{"formula": "La2MnPt9", "sg": "P4/mmm", "xc": "r2SCAN + SOC", "MCA constant [MJ/m³]": 0.83, "magnetic anisotropy ΔE [meV per magnetic atom]": 1.1}
{"formula": "Y5SbS5", "sg": "C2/m", "xc": "r2SCAN+rVV10", "real part of the relative permittivity at 633 nm": 2.7, "imaginary part of the dielectric function at 633 nm": 0.92}
{"formula": "CsMo3Br3Cl4", "sg": "P-31c", "xc": "r2SCAN+U+rVV10 shifted to the HSE06 gap", "refractive index n (λ → ∞)": 2.21, "electronic contribution to the dielectric constant": 4.87, "n(589 nm)": 2.33, "long-wavelength Δn": 0.025, "refractive-index anisotropy at 589 nm": 0.031, "Abbe number Vd": 13}
{"formula": "Ba2Mg3In2", "sg": "C2/m", "xc": "r2SCAN", "elastic constant C46 [GPa]": -1.5}
{"formula": "BaPtCuGa5", "sg": "Imm2", "xc": "r2SCAN", "average Bader volume per Ba atom [Å3]": 25.4, "average Bader volume per Pt atom [Å3]": 24.3, "average Bader volume per Cu atom [Å3]": 16.2, "average Bader volume per Ga atom [Å3]": 17.7}
{"formula": "Ra2AcBiO6", "sg": "R-3", "xc": "r2SCAN", "calculated direct band gap with SOC [eV]": 2.88}
{"formula": "Cu2ZnSbS4", "sg": "I-42m", "xc": "r2SCAN", "R at λ = 450 nm [%]": 29, "R at λ = 550 nm [%]": 28, "R at λ = 633 nm [%]": 27, "R at λ = 650 nm [%]": 26}
{"formula": "Ag3RhCl6", "sg": "P21/c", "xc": "r2SCAN", "formation energy per atom [eV/atom]": -0.72}
{"formula": "Sc2O2Se", "sg": "P63/mmc", "xc": "r2SCAN", "linear pressure coefficient of Eg [meV/GPa]": 8.9, "calculated dE_g/d ln V [eV]": -1.24, "calculated volume deformation potential of the minimum direct band gap [eV]": -1.48, "bulk modulus −V(∂P/∂V) [GPa]": 138}
{"formula": "SrPdZn3", "sg": "Cmcm", "xc": "r2SCAN", "B0 [GPa]": 63}
{"formula": "Cs2Li2CeS4", "sg": "C2/m", "xc": "r2SCAN+rVV10 shifted to the HSE06 gap", "calculated excess of the optical onset over the energy gap [eV]": 0.42, "lowest photon energy with direct absorption coefficient α_dir ≥ 10 μm⁻¹ [eV]": 2.97, "direct-transition absorption coefficient α(589 nm) [per μm]": 0.00, "maximum theoretical PV efficiency for a 0.5-micrometer-thick absorber (direct absorption only) [%]": 10.3}
{"formula": "Ba3HfTa4O15", "sg": "Pc", "xc": "r2SCAN shifted to the HSE06 gap", "refractive index n (λ → ∞)": 2.08, "electronic contribution to the dielectric constant": 4.32, "n(589 nm)": 2.13, "long-wavelength Δn": 0.030, "refractive-index anisotropy at 589 nm": 0.036, "Abbe number Vd": 30}